Crystal  Case  Method  Result
aqueous [Cu(NH3)(H2O)5]³⁺  octahedral, triplet  ωB97M-V/SMD//B3LYP-D4 with no outer waters  intrinsic atomic orbital partial charge on copper 1.74 e; intrinsic atomic orbital charge on the ammonia ligand 0.40 e; mean q_IAO per H₂O ligand 0.17 e; IAO charge on the most positive H 0.457 e; atomic spin population of copper 1.07
aqueous [Cu(NH3)2(H2O)4]³⁺  octahedral, triplet  ωB97M-V/SMD//B3LYP-D4 with no outer waters  intrinsic atomic orbital partial charge on copper 1.70 e; IAO group charge q(NH₃), mean per ammine ligand 0.35 e; mean q_IAO per H₂O ligand 0.15 e; IAO charge on the most positive H 0.454 e; atomic spin population of copper 1.02